Calculated properties

| formula | symmetry | case | method | remark | result |
|---|---|---|---|---|---|
| Er₂UPt₉ | P4/mmm | Cᵢ | DFT-r2SCAN | 4f moments left out | E_bind (single C interstitial) -1.25 eV; volume occupied by a single inserted C atom 10.5 Å3; net cell magnetic moment change ΔM for one added C atom 3.54 μ_B |
| La6Pd16In7 | Fm-3m | interstitial C | DFT-r2SCAN | - | E_bind (single C interstitial) -0.19 eV; volume occupied by a single inserted C atom -6.8 Å3; net cell magnetic moment change ΔM for one added C atom -1.12 μ_B |
| PdPt5 | C2/m | interstitial C | DFT-r2SCAN | - | E_bind (single C interstitial) -1.36 eV; volume occupied by a single inserted C atom 11.3 Å3 |
| Sc2Hf4Pd16Si7 | P4/mmm | interstitial C | DFT (LDA) | - | E_bind (single C interstitial) 1.69 eV; volume occupied by a single inserted C atom -0.4 Å3; net cell magnetic moment change ΔM for one added C atom 0.00 μ_B |
| MnP-type NiGe | - | Cᵢ | DFT-PBEsol | - | E_bind (single C interstitial) -3.28 eV; volume occupied by a single inserted C atom 10.2 Å3; net cell magnetic moment change ΔM for one added C atom 0.00 μ_B |
| TbNi4In | F-43m | interstitial C | DFT-r2SCAN | in a cell of 24 atoms | E_bind (single C interstitial) -0.87 eV; volume occupied by a single inserted C atom 13.8 Å3 |
| Ti₆TaPd₉ | Pmma | Cᵢ | DFT-r2SCAN | - | E_bind (single C interstitial) 0.64 eV; volume occupied by a single inserted C atom 6.7 Å3; net cell magnetic moment change ΔM for one added C atom -6.23 μ_B |
| Y8Ru3Pd21 | Fm-3m | interstitial C | DFT-r2SCAN | - | E_bind (single C interstitial) 1.77 eV; volume occupied by a single inserted C atom -1.1 Å3; net cell magnetic moment change ΔM for one added C atom 0.00 μ_B |
| TcPt₄ | I4/m | Cᵢ | DFT-r2SCAN | - | E_bind (single C interstitial) -1.72 eV; volume occupied by a single inserted C atom 4.9 Å3; net cell magnetic moment change ΔM for one added C atom 0.00 μ_B |
| ScNi₄Si | P6₃/mmc | Cᵢ | DFT-r2SCAN | - | E_bind (single C interstitial) -0.44 eV; volume occupied by a single inserted C atom 0.2 Å3; net cell magnetic moment change ΔM for one added C atom 0.00 μ_B |
| YNi₄Sb₂ | I4/mcm | Cᵢ | DFT-r2SCAN | - | E_bind (single C interstitial) -1.53 eV; volume occupied by a single inserted C atom 17.8 Å3; net cell magnetic moment change ΔM for one added C atom 0.00 μ_B |
| Ni₃Ga₂Ge | P-6m2 | Cᵢ | DFT-r2SCAN | - | E_bind (single C interstitial) -3.24 eV; volume occupied by a single inserted C atom 4.3 Å3; net cell magnetic moment change ΔM for one added C atom 0.00 μ_B |
| Tm₂Ni₁₂As₇ | P-6 | Cᵢ | DFT-r2SCAN | 4f moments left out | E_bind (single C interstitial) -2.27 eV; volume occupied by a single inserted C atom 9.8 Å3; net cell magnetic moment change ΔM for one added C atom 0.00 μ_B |
| Ni₁₂Si₃As | Im-3m | Cᵢ | DFT-r2SCAN | - | E_bind (single C interstitial) -1.83 eV; volume occupied by a single inserted C atom 14.5 Å3; net cell magnetic moment change ΔM for one added C atom 0.00 μ_B |
| Ni3Be2 | R-3m | interstitial C | DFT-PBEsol | - | E_bind (single C interstitial) -1.97 eV; volume occupied by a single inserted C atom 6.3 Å3; net cell magnetic moment change ΔM for one added C atom 0.00 μ_B |
| Ni2GeSi | P21/m | interstitial C | DFT-PBEsol | - | E_bind (single C interstitial) -3.17 eV; volume occupied by a single inserted C atom 9.8 Å3; net cell magnetic moment change ΔM for one added C atom 0.00 μ_B |
| HfNi4Cd | F-43m | interstitial C | DFT-r2SCAN | - | E_bind (single C interstitial) -2.14 eV; volume occupied by a single inserted C atom 11.7 Å3; net cell magnetic moment change ΔM for one added C atom 0.00 μ_B |
| Ni₂SnGe | Pmmn | Cᵢ | DFT-r2SCAN | - | E_bind (single C interstitial) -2.78 eV; volume occupied by a single inserted C atom 1.7 Å3; net cell magnetic moment change ΔM for one added C atom 0.00 μ_B |
| SmNi₄Sn₂ | I4/mcm | Cᵢ | DFT-r2SCAN | 4f moments left out | E_bind (single C interstitial) -1.65 eV; volume occupied by a single inserted C atom 8.0 Å3; net cell magnetic moment change ΔM for one added C atom 0.00 μ_B |
| ThCo₃Si₂ | P6/mmm | Cᵢ | DFT-r2SCAN | - | E_bind (single C interstitial) -1.72 eV; volume occupied by a single inserted C atom 8.4 Å3; net cell magnetic moment change ΔM for one added C atom 0.76 μ_B |
| Th₆Pd₁₆In₇ | Fm-3m | Cᵢ | DFT-r2SCAN | - | E_bind (single C interstitial) 0.91 eV; volume occupied by a single inserted C atom -5.9 Å3; net cell magnetic moment change ΔM for one added C atom 0.00 μ_B |
| Tm6Ni13Zn3 | R-3m | interstitial C | DFT-r2SCAN | 4f moments left out | E_bind (single C interstitial) -0.17 eV; volume occupied by a single inserted C atom 11.0 Å3; net cell magnetic moment change ΔM for one added C atom 0.00 μ_B |
| LiPd₆Pb | P6₃/mmc | Cᵢ | DFT-r2SCAN | - | E_bind (single C interstitial) -0.71 eV; volume occupied by a single inserted C atom 9.5 Å3; net cell magnetic moment change ΔM for one added C atom 0.00 μ_B |
| ScNi4Sn | F-43m | interstitial C | DFT-r2SCAN | - | E_bind (single C interstitial) -1.56 eV; volume occupied by a single inserted C atom 10.2 Å3; net cell magnetic moment change ΔM for one added C atom 2.12 μ_B |